FrCrSe2 in R-3m, #166 | AM05+U | direction-averaged hole mass m_h (harmonic mean): 0.442 m_e | largest local spin magnetic moment μ_spin: 3.340 μ_B
CO2 in P6_222, #180 | mBJ (remark: doubtful) | direction-averaged hole mass m_h (harmonic mean): 2.250 m_e
ordered Sc0.875Al0.125N in Imm2, #44, 8 GPa | r2SCAN meta-GGA | direction-averaged hole mass m_h (harmonic mean): 0.369 m_e
C2N2S2Se in Pnma | r2SCAN+D3(BJ)-ATM | direction-averaged hole mass m_h (harmonic mean): 2.316 m_e